Simulation summary

Compound & Symmetry & Functional & Volume [Å³ per atom] \\
\hline
Na2TaNbO6 & R3 & PBE & 12.3 \\